Simulation summary

r2SCAN gives Hf (Im-3m, cubic) a magnetization M of 0.00 Bohr magnetons per atom.

r2SCAN gives BaAu₂P₄ (Fddd, orthorhombic) a magnetization M of 0.00 Bohr magnetons per atom.